Calculated properties

crystal; space group; case; theory; remark; mean atomic volume [Å³/atom]
TaIn2O4; Imma; -; SevenNet-0 (machine-learned potential); doubtful: it relaxed to a cell whose proportions differ from the given one's by over 8%; 16.9
Mg6MnO8; Fm-3m; -; PBEsol; -; 9.8
AgSe2O5; C2/c; (001) in-plane biaxial strain of -4.5%; optPBE-vdW; -; 15.5
Ag8In; I4/mmm; -; HSE06; -; 18.2